{"compound": "HZO", "space_group": "P1̄", "system": "carbon on the hafnium site (C_Hf), ordered alloy", "method": "r²SCAN", "remark": "this charge state isn't settled", "distance from the C atom to its nearest neighbour, O (charge +4) [Å]": 1.27, "displacement of the C atom from the lattice site (charge +4) [Å]": 1.23, "distance from the C atom to its nearest neighbour, O (charge +3) [Å]": 1.28, "displacement of the C atom from the lattice site (charge +3) [Å]": 1.35, "distance from the C atom to its nearest neighbour, O (charge +1) [Å]": 1.28, "displacement of the C atom from the lattice site (charge +1) [Å]": 1.32}
{"compound": "baddeleyite (zirconia)", "system": "carbon on the oxygen site (C_O), 4e site, 3 Zr + 1 O neighbors, mean distance 2.21 Å", "method": "HSE06", "remark": "this charge state isn't settled", "distance from the C atom to its nearest neighbour, O (charge +6) [Å]": 1.26, "displacement of the C atom from the lattice site (charge +6) [Å]": 2.13, "distance from the C atom to its nearest neighbour, O (charge +4) [Å]": 1.30, "displacement of the C atom from the lattice site (charge +4) [Å]": 1.19, "distance from the C atom to its nearest neighbour, O (charge +3) [Å]": 1.37, "displacement of the C atom from the lattice site (charge +3) [Å]": 1.04}
{"compound": "B-tantalum pentoxide", "system": "carbon on the oxygen site (C_O), site 8f (2 × Ta, mean bond length 1.92 Å)", "method": "r²SCAN", "remark": "this charge state isn't settled", "distance from the C atom to its nearest neighbour, O (charge +6) [Å]": 1.27, "displacement of the C atom from the lattice site (charge +6) [Å]": 1.59, "distance from the C atom to its nearest neighbour, O (charge +4) [Å]": 1.27, "displacement of the C atom from the lattice site (charge +4) [Å]": 1.65, "distance from the C atom to its nearest neighbour, O (charge +1) [Å]": 1.32, "displacement of the C atom from the lattice site (charge +1) [Å]": 0.86}
{"compound": "HfO2", "space_group": "P42/nmc", "system": "C on Hf's site", "method": "r²SCAN", "remark": "this charge state isn't settled", "distance from the C atom to its nearest neighbour, O (charge +4) [Å]": 1.27, "displacement of the C atom from the lattice site (charge +4) [Å]": 1.31, "distance from the C atom to its nearest neighbour, O (charge +3) [Å]": 1.27, "displacement of the C atom from the lattice site (charge +3) [Å]": 1.33, "distance from the C atom to its nearest neighbour, O (charge 0) [Å]": 1.27, "displacement of the C atom from the lattice site (charge 0) [Å]": 1.33}